- SnSiO4(100) slab (C2), 10.0 Å film: GGA-PBE (remark: doubtful: the gap is so narrow that the bands may be crossed or inverted) theoretical smallest direct gap 0.017 eV